First-principles data

When orthorhombic Rh6CuAl5 intermetallic (space group Cmmm) is calculated with r2SCAN meta-GGA, the magnetic moment is 0.00 Bohr magnetons per atom.
When hexagonal Dy3CuSnSe7 (dysprosium copper tin selenide) (space group P63) is calculated with r²SCAN+rVV10 (remark: 4f moments left out), the magnetic moment is 0.00 Bohr magnetons per atom.
When tetragonal La4InSb2 (lanthanum indium antimonide) (space group I-42d) is calculated with r²SCAN+rVV10 (remark: the magnetic order is undecided), the magnetic moment is 0.09 Bohr magnetons per atom.
When rhombohedral CoO2H (space group R-3m) is calculated with r2SCAN meta-GGA, the magnetic moment is 0.00 Bohr magnetons per atom.
We ran r2SCAN meta-GGA on monoclinic HfZr2C2 (hafnium zirconium carbide) (space group C2/m) and found that its magnetic moment is 0.00 Bohr magnetons per atom.
We ran r2SCAN meta-GGA on Mg2Zr3TiC2 (space group P3m1) (remark: the magnetic order is undecided) and found that its magnetic moment is 0.05 Bohr magnetons per atom.
When Cs4SeBr2 (space group I41/amd) is calculated with r²SCAN+rVV10, the magnetic moment is 0.00 Bohr magnetons per atom.
We ran r²SCAN+rVV10 on LiGaGe-type LiZnSb and found that its magnetic moment is 0.00 Bohr magnetons per atom.
When triclinic BiAl7Ge8O28 (space group P1) is calculated with HSE06 hybrid DFT, the magnetic moment is 0.00 Bohr magnetons per atom.
When monoclinic Mg3Mo2O9 (magnesium molybdenum oxide) (space group P21/m) is calculated with r2SCAN meta-GGA, the magnetic moment is 0.00 Bohr magnetons per atom.
We ran r2SCAN meta-GGA on orthorhombic Zr2Be2Zn intermetallic (space group Cmmm) and found that its magnetic moment is 0.00 Bohr magnetons per atom.
When PtSnSi (space group F-43m) is calculated with r2SCAN meta-GGA, the magnetic moment is 0.00 Bohr magnetons per atom.